DFT results

1. Σ27 (115)[1-10] symmetric tilt grain boundary in rock-salt MgO: DFT-r2SCAN radius of the largest interstitial hole, to the nearest nucleus 3.27 Å
2. the (10-11)[1-210] symmetric tilt grain boundary in hcp Zr: DFT-r2SCAN (remark: r2SCAN puts another bulk phase lower) radius of the largest interstitial hole, to the nearest nucleus 2.26 Å
3. Σ57 (227)[1-10] symmetric tilt grain boundary in CsCl-type RuAl: DFT-r2SCAN radius of the largest interstitial hole, to the nearest nucleus 2.03 Å
4. [001] symmetric tilt Σ25(430) grain boundary in fcc-Al: DFT-r2SCAN radius of the largest interstitial hole, to the nearest nucleus 2.27 Å